When Ag₄SeF₃ [#139] is calculated with DFT (r2SCAN), the electric field gradient V_zz at Se is 6.49 ×10²¹ V/m² and the asymmetry parameter of the electric field gradient at Se is 0.00. When AlCrGe [#43] is calculated with DFT (r2SCAN), the Cr 3d electron count per atom (filled states) is 5.2, the chromium 3d band centre (filled states only, Fermi level at zero) is -2.17 eV, the Al 3p electron count per atom (filled states) is 2.1, the aluminum 3p band centre (filled states only, Fermi level at zero) is -4.72 eV, the Ge 4s electron count per atom (filled states) is 1.3 and the germanium 4s band centre (filled states only, Fermi level at zero) is -8.85 eV. When YbO₃H₃ [#148] is calculated with DFT (r2SCAN), the H 1s electron count per atom (filled states) is 0.3 and the H 1s-band center vs. VBM (occupied states) is -5.65 eV. We ran DFT (r2SCAN) on ZnAg₂SiO₄ [#7] and found that its C11 is 149 GPa, its C12 is 99.7 GPa, its C13 is 111 GPa, its C22 is 117 GPa, its C23 is 94.9 GPa and its C33 is 170 GPa. When Au₆AgV [#123] is calculated with DFT (r2SCAN), the Fermi-level DOS including spin-orbit effects is 0.64 per eV per atom. When EuCl₄ [#12] is calculated with r2SCAN+rVV10, the cell volume per atom is 32.1 Å^3/atom. When Pt₇Y [#225] is calculated with DFT (r2SCAN), the plasma frequency is 5.72 eV, the RMS Fermi velocity is 4.22 ×10⁵ m/s and the electrical resistivity times electron MFP is 7.49 ×10⁻¹⁶ Ω m². When Cs4Tl2O [R-3m] is calculated with DFT (r2SCAN), the E_f is -0.60 eV/atom. When PuNdSbI₂ [#156] is calculated with r2SCAN+rVV10, the Fermi-level DOS including spin-orbit effects is 0.57 per eV per atom. When NiAs₂O₄ [#135] is calculated with r2SCAN+U, the spacing between the uppermost valence band and the next one of like spin is 0.03 eV. When BiNiAs [#31] is calculated with DFT (r2SCAN), the Fermi-level DOS including spin-orbit effects is 0.48 per eV per atom. We ran DFT (r2SCAN) on PtBa₃LiO₆ [#167] and found that its abs(C_Q) for Ba is 62.5 MHz, its highest nuclear quadrupole resonance frequency of barium is 33.7 MHz, its electric field gradient V_zz at O is 10.8 ×10²¹ V/m², its asymmetry parameter of the electric field gradient at O is 0.00, its abs(C_Q) for O is 6.66 MHz and its highest nuclear quadrupole resonance frequency of oxygen is 2.00 MHz. We ran r2SCAN+rVV10 on Cs2EuAt4 [I4/mmm] and found that its magnitude of the Eu spin magnetic moment with spin-orbit coupling is 6.91 Bohr magnetons. We ran r2SCAN+U on CrLaO₄ [#141] and found that its E_f is -2.79 eV/atom. We ran hybrid DFT (HSE06) on CeAcVN4 [Cmcm] and found that its theoretical energy gap is 0.00 eV. When In₃RhNi₂Mg₃ [#189] is calculated with DFT (r2SCAN), the density of electronic states at ε_F is 0.45 per eV per atom. When AlLu₃O₆ [#148] is calculated with DFT (r2SCAN), the CBM effective mass is 0.41 m_0. We ran r2SCAN+rVV10 on CsSbCl₄ [#12] and found that its NN Sb–Cl separation is 2.42 Å and its NN Cs–Cl separation is 3.43 Å. We ran DFT (r2SCAN) on Co₂Ta₃Hf [#42] and found that its cell volume per atom is 15.8 Å^3/atom. We ran DFT (r2SCAN) on Ni₆LaAs₄ [#187] and found that its density of electronic states at ε_F is 0.46 per eV per atom. When GaAg₁₀Mg₆ [#162] is calculated with DFT (r2SCAN), the density of electronic states at ε_F is 0.31 per eV per atom. When GaBiSr₃O₆ [#14] is calculated with DFT (r2SCAN), the C46 is 3.4 GPa. When YCeRb₂Se₄ [#10] is calculated with r2SCAN+rVV10 shifted to the HSE06 gap, the refractive index at 589 nm normal to the ab plane is 2.08, the b-axis refractive index at 589 nm is 2.18 and the index of refraction for a-polarized light (589 nm) is 2.19. When C₇H₅ClN₂O₂ [#2] is calculated with r2SCAN+rVV10, the modulus of rigidity is 5.4 GPa, the elastic modulus (E) is 14.1 GPa, the Poisson's ratio σ is 0.30, the density ρ is 1.63 g/cc, the inverse volume compressibility is 10.4 GPa and the universal elastic anisotropy index is 8.4. We ran r2SCAN+rVV10 on PBr₅ [#57] and found that its distance to the convex hull is 0.0 meV/atom, its atomisation energy per atom is 2.17 eV/atom and its density ρ is 3.65 g/cc. In the lab, it shows a density of 3.61 g/cm³. We ran DFT (r2SCAN) on SnAg₂YS₄ [#10] and found that its imaginary part of the interband dielectric function at 3 eV is 4.7 and its imaginary part of the interband dielectric function at 5 eV is 10. We ran DFT (r2SCAN) on Sc₂Te [#139] and found that its C11 is 114 GPa, its C12 is 58.8 GPa, its C13 is 46.8 GPa, its C33 is 141 GPa, its C44 is 39.9 GPa and its C66 is 72.9 GPa. When FrAuS2 [Cmcm] is calculated with r2SCAN+rVV10, the distance to the convex hull is 39 meV/atom, the density ρ is 5.27 g/cc and the spin-orbit-corrected formation energy per atom is -0.647 eV/atom. When InAu₁₀Ca [#47] is calculated with DFT (r2SCAN), the Au 5d electron count per atom (filled states) is 9.8, the gold 5d band centre (filled states only, Fermi level at zero) is -4.52 eV, the In 5s electron count per atom (filled states) is 1.7, the indium 5s band centre (filled states only, Fermi level at zero) is -4.56 eV, the In 5p electron count per atom (filled states) is 1.8 and the indium 5p band centre (filled states only, Fermi level at zero) is -3.67 eV. We ran DFT (r2SCAN) on RhNi₂Mo [#119] and found that its density of electronic states at ε_F is 0.78 per eV per atom. We ran r2SCAN + spin-orbit coupling on MnCa₃O₄ [#12] and found that its anisotropy constant K is 0.013 MJ/m³ and its anisotropy energy E_ani is 0.0086 meV per magnetic atom. When C₃₄H₄₄ [#2] is calculated with r2SCAN+rVV10, the C 2p electron count per atom (filled states) is 3.2, the C 2p-band center vs. VBM (occupied states) is -5.72 eV, the H 1s electron count per atom (filled states) is 0.7 and the H 1s-band center vs. VBM (occupied states) is -5.68 eV.